Calculated properties

Q: What does r2SCAN+U give for Li2MnCrF6 (space group P1)?
A: The E_above_hull is 54 meV atom⁻¹ and the crystallographic density Dx is 3.45 g/cm3.

Q: What does r2SCAN+U give for NiTi(PO4)2 (space group P21/m)?
A: The number of 3d electrons per nickel atom in filled states is 8.2, the occupied Ni 3d band center relative to the valence band maximum is -2.28 eV, the number of 3d electrons per titanium atom in filled states is 1.9, the occupied Ti 3d band center relative to the valence band maximum is -3.86 eV, the number of 3p electrons per phosphorus atom in filled states is 1.0 and the occupied P 3p band center relative to the valence band maximum is -5.37 eV.

Q: What does r²SCAN give for Ir2AgGa2 (space group P4/mbm)?
A: The hyperbolic spectral bandwidth Δ(ħω) is 0.00 eV and the ⟨ε2^inter⟩ (800–2500 nm) is 32.

Q: What does r²SCAN give for BaAuAlSn2 (space group I4mm)?
A: The real part ε1 of the complex permittivity for 633 nm light is -0.82 and the dielectric loss factor ε″ at 633 nm wavelength is 18.

Task: estimate the r²SCAN result for BaBiTaO6 (space group P-31c).
Answer: Vzz at the O nucleus 7.39 ×10²¹ V/m², oxygen electric field gradient (EFG) asymmetry parameter 0.24, abs(CQ) for O 4.58 MHz and highest pure quadrupole resonance frequency of oxygen 1.36 MHz

Task: estimate the r²SCAN result for FeIr2Pt (space group C2/m).
Answer: total magnetic moment per atom 0.00 μB/atom

Task: estimate the r²SCAN result for TiFe2P2 (space group P-3m1).
Answer: volume per atom 13.6 Å³/atom

Q: What does r2SCAN+rVV10 give for zirconium tetraiodide (ZrI4) (space group C2/c)?
A: The linear pressure coefficient of Eg is -238 meV/GPa, the calculated bandgap volume deformation potential αV is 2.82 eV, the calculated direct band gap deformation potential ∂Eg,dir/∂ln V is 2.82 eV and the B is 11.8 GPa.

Task: estimate the r2SCAN+rVV10 result for Ca3EuBr8 (space group R-3m).
Answer: CBM effective mass 0.84 m₀

Q: What does r2SCAN+rVV10 give for GdInTe2 (space group R-3m)?
A: The in-plane electron effective mass m*ab is 0.46 m₀ and the electron m* (∥ c) is 4.2 m₀.

Q: What does r²SCAN give for Ru2ZnGe (space group Fm-3m)?
A: The nearest-neighbour Ru–Ge distance is 2.59 Å and the nearest-neighbour Ru–Zn distance is 2.59 Å.

Q: What does r2SCAN+U give for Ni2PdF6 (space group P42/mnm)?
A: The linear pressure coefficient of Eg is -4.3 meV/GPa, the calculated bandgap volume deformation potential αV is 0.51 eV, the d ln μ/d ln V of the magnetic moment μ is 0.07 and the B is 117 GPa.